DFT results

Sr<sub>3</sub>MgC<sub>8</sub> (Cm) by r2SCAN+D4 (remark: doubtful: it includes the strain energy of another functional's geometry) => formation energy referenced to the C2/m phases of MgC<sub>2</sub> and SrC<sub>2</sub> 44.37 meV/atom